According to rev-vdW-DF2, subsurface interstitial F under the Mo(111) surface (1.9 F atoms/nm², most stable site up to 2.15 Å deep) has a maximum atomic displacement d_max in the host of 1.14 Å and a host-lattice strain energy of 2.23 eV.
According to optB88-vdW//rev-vdW-DF2, NiCp(NO) adsorbed on Al/Ni-terminated NiAl(110) precovered with 22.4 Ni per nm² (0.94 nm² cell) (remark: the same calculation in rev-vdW-DF2 missed its lab check on clean surfaces; the surface itself rearranges; the layer rearranges into a higher form than its reference, and a lower one may exist; an adsorbed state may be short-lived; it binds differently on the clean surface) has a change in adsorption energy relative to the clean surface (positive = weaker binding) of -1.51 eV.
According to optB88-vdW on rev-vdW-DF2 geometries, an ordered monolayer of the alkyne C14H26 (R-C≡CH → RCC* + ½ H2, R = dodecyl) on unmodified rhodium (111) (remark: not checked against measurements; a small difference, which magnifies errors) has a ΔE per added molecule (4.02 → 4.60 molecules/nm², ΔE < 0 favorable) of -3.1 eV and a ΔE per added molecule (4.60 → 5.36 molecules/nm², ΔE < 0 favorable) of -2.3 eV.
According to r2SCAN, zinc interstitial in amorphous Ta50C25N25 (relaxed from the largest voids, mean over sites) (remark: this method missed its lab check; a learned potential made the glass; single hops understate the barrier to diffusion) has a lowest barrier for a single hop of 1.53 eV and a transition-state solution energy for the easiest hop, relative to bulk zinc of 2.53 eV.
At the r2SCAN+rVV10 level, the band of the C-H stretch of CH bonded to two C and two W (mixed with the C-H stretch of CH bonded to two C and W; 2 modes per cell) at the reacting site after the step RuCp2 → Ru(C5H5)* + C5H5* on bare W(110) (1.1 nm² cell) (remark: such values missed their lab check in r2SCAN+rVV10; the product may have lower forms) shows a harmonic frequency ω of the band's lowest-frequency mode of 3148 1/cm and a harmonic wavenumber of the highest mode in the band of 3179 1/cm.
At the DD-PBE0 on HSE06 geometries level, vanadium (V, which isn't a vacancy) on Ti's site in anatase TiO2 (I41/amd) (charge 0, spin 1/2, about Cs symmetry, nucleus: Ti with 6 O at 1.90 to 1.99 Å, 3.01 Å from the atom with the most spin, mean of 2 alike) (remark: not checked against measurements) shows a C_Q(⁴⁷Ti) of 4.15 MHz.
At the PBEsol level, Ni2Si (Pnma) (Co2Si-type structure, axes b < a < c, in tension along [100], other stresses relaxed) (remark: not checked against measurements) shows an engineering tensile strain at peak stress of 7.5 %.
At the ωB97M-V without VV10//ωB97X-D3(BJ) level, gaseous Pt(OH)(dmap) (name: (1-dimethylamino-2-propoxo)(hydroxo)platinum) (remark: not checked against measurements) shows a mean static electronic polarizability volume α′ of 17.4 Å3.
According to r2SCAN on HSE06 geometries, a W_{Hf}-Y_{Hf} pair in m-hafnium oxide (charge 0, spin 1/2, about C1 symmetry, nucleus: Y with 7 O at 2.16 to 2.35 Å, part of the defect, 3.31 Å from the atom with the most spin) has an atomic spin population (Voronoi partitioning) of 0.001 electrons.
At the r2SCAN level, an O atom (bonded to 2 In and 1 Ga at 1.79 to 2.25 Å) in amorphous In-Ga-Zn oxide (In:Ga:Zn = 1:2:1) (defect-free, quenched sample 5) (remark: such values missed their lab check; a learned potential made the glass) shows a ¹⁷O C_Q of 4.72 MHz and an EFG tensor asymmetry of 0.79.
According to TASK, C_O with added H near the a-Al2O3/a-InGaZn4O7 interface (1.9 Å into the amorphous InGaZn4O7 from interface 1) (remark: one site in one model; a metastable level in HSE06; the glass itself may hold the carrier; the passivant doesn't stay bonded at the defect; includes a wider rearrangement of the stack; its depth differs with its charge; the same calculation in HSE06 missed its lab check) has a +3/+2 CTL referenced to the VBM of amorphous InGaZn4O7 of 1.55 eV.
According to LDA, SnS-structured monolayer PbSnSeTe with Sn and Se uppermost and Pb and Te lowermost (relaxed from a polar start) (remark: not checked against measurements) has an effective charge per metal atom averaged over the polar displacement of 5.1 e.